First-principles data

compound	space group	method	result
CaScNi2P2	P-3m1	r2SCAN	avg. Bader vol. (Ca) 13.1 Å^3; avg. Bader vol. (Sc) 10.5 Å^3; avg. Bader vol. (Ni) 15.2 Å^3; avg. Bader vol. (P) 21.5 Å^3
Y2Pd9Pt	#123	r2SCAN	4d-projected electron count per Y site in the occupied bands 1.9; EF-referenced center of mass of the occupied Y 4d partial DOS -2.87 eV; 4d-projected electron count per Pd site in the occupied bands 9.3; EF-referenced center of mass of the occupied Pd 4d partial DOS -2.55 eV; 5d-projected electron count per Pt site in the occupied bands 9.0; EF-referenced center of mass of the occupied Pt 5d partial DOS -2.59 eV
TiV4S8	#194	r2SCAN	mean Bader effective charge QB of Ti 1.75 e; mean Bader effective charge QB of V 1.42 e; mean Bader effective charge QB of S -0.93 e
CuH10C10P2O2I	#5	r2SCAN+rVV10	46 component of the elastic stiffness tensor in Voigt notation -1.9 GPa